Computed values

KFeSeS (Cc); r2SCAN+rVV10; E_form -0.97 eV/atom
CaCl2 (Pbca), (210) surface; r²SCAN; γ_surf 0.31 J/m²
chromium diboride (P6₃/mmc); r²SCAN; E_form -0.33 eV/atom; vs measured: CrB2 (P6/mmm): formation enthalpy = -130 kJ/mol, or -0.449 eV/atom (298 K)
Bi2CrS4 (Pnma); r2SCAN+rVV10 (remark: the magnetic order is undecided); largest local moment 2.80 μB; spontaneous magnetization 0.22 T; abs((N_↑ − N_↓)/(N_↑ + N_↓)) at EF 38 %; min(E_non-FM) − EFM 1 meV per magnetic atom
In₂PtTe₅ (C2/m); r2SCAN+rVV10; ρ 7.56 g/cm³; decomposition energy (negative if stable) 102 meV/atom; cohesive energy (E_coh) 3.31 eV/atom; DOS at the Fermi level 0.32 per eV per atom
Mo₃PN₄ (Pnma); r2SCAN+rVV10; mean atomic volume 10.6 Å³ per atom
IrLi₂TeSe₅ (P1̄); r²SCAN; magnetic moment per atom 0.00 μB per atom
AuNi₂ (P6/mmm); r²SCAN; ρ 13.31 g/cm³; decomposition energy (negative if stable) 186 meV/atom; cohesive energy (E_coh) 4.06 eV/atom; DOS at the Fermi level 0.95 per eV per atom
GeS₄ (I4̄c2); r2SCAN+rVV10; mean atomic volume 25.3 Å³ per atom
Pt₂Ti (P2₁/m); r²SCAN; largest local moment 0.39 μB; spontaneous magnetization 0.00 T; abs((N_↑ − N_↓)/(N_↑ + N_↓)) at EF 0.00 %; min(E_non-FM) − EFM -11.4 meV per magnetic atom
Mn2SnGe (P1); r²SCAN (remark: the magnetic order is undecided); magnetic moment per atom 1.60 μB per atom
Ag₃Co₃Sb₄ (C2/m); r2SCAN+rVV10; largest local moment 0.83 μB; spontaneous magnetization 0.00 T; abs((N_↑ − N_↓)/(N_↑ + N_↓)) at EF 0.00 %; min(E_non-FM) − EFM -13 meV per magnetic atom
AlV₅Ti₂ (P4/mmm); r²SCAN; mean atomic volume 15.2 Å³ per atom
MoHf₂O₆ (P1̄); r2SCAN+U; modulus of rigidity (G) 115 GPa; E 297 GPa
FeCdBiSrO₆ (Pc); spin-polarised G0W0 from r2SCAN; energy separation from the CBM up to the lowest empty d state in one-shot GW on r2SCAN 0.39 eV
OsSbO₄ (P2₁/m); r2SCAN linear response, Monte Carlo; antiferromagnetic ordering temperature T_N from linear-response exchange parameters 684 K
Sr3NiO5 (Pnnm); r2SCAN+U (remark: the magnetic order is undecided); largest local moment 0.61 μB; spontaneous magnetization 0.00 T; abs((N_↑ − N_↓)/(N_↑ + N_↓)) at EF 0.00 %; min(E_non-FM) − EFM 0.0 meV per magnetic atom
potassium cyanide (R3m); DD-RSH-CAM; calculated difference between the lowest direct and fundamental band gaps (E_dir − Eg) in DD-RSH-CAM 0.39 eV
Al₂MgTe₄ (I4̄); evGW0; calculated band gap 3.66 eV
HgAs2O6 (P-31m), (10-10) surface; r2SCAN+rVV10; γ_surf 1.01 J/m²
HfLaO (P3̄); r²SCAN; mean atomic volume 19.8 Å³ per atom
Bi₂IrO₇ (P1); r2SCAN+rVV10; mean atomic volume 12.6 Å³ per atom
Os₂Zn₂O₇ (I4₁22); HSE; calculated minimum direct band gap 1.51 eV
TaHfLaO₆ (P2₁/c); r2SCAN+rVV10; E_form -3.67 eV/atom
CaFe4Al6Si2 (Immm), double counting: fixed, bands: pbesol, kelvin: 600; PBEsol+DMFT at 600 K with a fixed double counting; spectral weight on magnetic ions normalised to the total at the poorer edge of the DMFT energy gap, assigned 0 if there is no gap or a broad band sets it 0.00 %
Cd₃Ti₄B₆ (P6̄m2); r²SCAN; mean atomic volume 12.0 Å³ per atom
AuFeZnSe₃ (P2₁); r2SCAN+rVV10; largest local moment 3.31 μB; spontaneous magnetization 0.01 T; abs((N_↑ − N_↓)/(N_↑ + N_↓)) at EF 24 %; min(E_non-FM) − EFM -215 meV per magnetic atom
Na2CdZnBr4 (I-42m); r²SCAN; E_form -1.12 eV/atom
VSeS (P6₃mc); r2SCAN+rVV10; E_form -0.95 eV/atom
copper(I) hexafluoroarsenate (R3̄); r²SCAN; modulus of rigidity (G) 11 GPa; E 26 GPa
CaLa2IrO6 (R-3); r²SCAN; mean atomic volume 13.8 Å³ per atom
TcKAs (P4/nmm); r²SCAN; E_form -0.34 eV/atom